Ge2SbSe3 (P-1), neutral Se vacancy (next to 3 Ge), 36-atom cell, from the pure elements by HSE (remark: doubtful: it includes the strain energy of another functional's geometry) -> defect formation enthalpy ΔHf 1.43 eV
V6CrOs3Ru2 (Immm, No. 71) by r²SCAN -> transverse acoustic velocity vT in polycrystalline form 3.288 km/s, ΘD (elastic) 462.6 K
Ta2Ni3(110) surface (P4/nmm, No. 129), 6.6 Å film by GGA-PBEsol -> surface energy σ 2.47 J/m^2
ordered Ta0.5Nb0.5C (R-3m, No. 166) by vdW-DF-cx -> DOS within ~0.4 eV of EF 0.353 states/eV per atom
Y2NiF8 (C2/m, No. 12) by HSE -> min. internuclear distance 1.920 Å
Ba3Sc2TaO9 (P-3m1, No. 164), V_Ba^0 center (site 2 of 2), 30-atom cell by HSE03 -> DOS within ~0.4 eV of EF 0.591 states/eV per atom
SrGa2Al6 (P4/mmm, No. 123), Ge_Al center (site 2 of 3), 1 in 24 by MS0 -> DOS within ~0.4 eV of EF 0.420 states/eV per atom
TlPdF3 (Pm-3m, No. 221) by r²SCAN -> DOS within ~0.4 eV of EF 0.277 states/eV per atom